DFT results

When the band of the O-H stretch of hydrogen-bonded OH bonded to Si (2 modes per cell) at the reacting site after the step O-MoCl4* + N2H4 → O-MoCl3(NHNH2)* + HCl (earlier: MoCl5 binds at O-H and loses Cl as HCl) on α-cristobalite SiO2(101) with 4.9 single silanols per nm² (1.6 nm² cell) is calculated with r2SCAN+rVV10 (remark: such values missed their lab check in r2SCAN+rVV10; the product may have lower forms; rough for a hydrogen-bonded group), the anharmonic wavenumber estimated from a Morse potential is 3358 1/cm.
When the band of the O-H stretch of weakly hydrogen-bonded OH bonded to two Hf (one mode per cell) at the reacting site after the step O-H* + SiMe3(NMe2) → O-SiMe3* + HNMe2 on amorphous HfO$_2$ slab bearing 6.7 OH per square nanometer of surface (lateral cell size 1.2 nm²) is calculated with r2SCAN+rVV10 (remark: such values missed their lab check in r2SCAN+rVV10; one small patch, and a learned potential made the glass; the product may have lower forms; rough for a hydrogen-bonded group), the anharmonic wavenumber estimated from a Morse potential is 3608 1/cm.
When the band of the antisymmetric N-H stretch of weakly hydrogen-bonded NH2 bonded to Si (one mode per cell) at the reacting site after the step N-H* + N-HfCl3* → (N)2HfCl2* + HCl (earlier: HfCl4 binds at N-H and loses Cl as HCl) on β-Si3N4(0001) with 6.0 NH2 and 6.0 NH per nm² (1.5 nm² cell) is calculated with r2SCAN+rVV10 (remark: such values missed their lab check in r2SCAN+rVV10; the product may have lower forms; rough for a hydrogen-bonded group), the anharmonic wavenumber estimated from a Morse potential is 3481 1/cm.
When the band of the O-H stretch of hydrogen-bonded OH bonded to two Al (2 modes per cell) at the reacting site before the step O-H* + Ru(EtCp)2 → O-Ru(EtCp)* + EtCpH on (0001)-oriented α-Al$_2$O$_3$ with a hydroxylated surface (15.3 bridging OH sites/nm²) (lateral cell size 1.4 nm²) is calculated with r2SCAN+rVV10 (remark: such values missed their lab check in r2SCAN+rVV10; rough for a hydrogen-bonded group), the anharmonic wavenumber estimated from a Morse potential is 3374 1/cm.